DFT results

| Compound | Symmetry | System | Theory | Average volume per atom [Å³ per atom] |
|---|---|---|---|---|
| Cs$_2$F$_5$Zn | P4/mmm | -1% biaxial strain in the (001) plane | DFT (PBEsol) | 20.7 |
| GePV | P4/nmm | - | DFT (PBEsol) | 13.9 |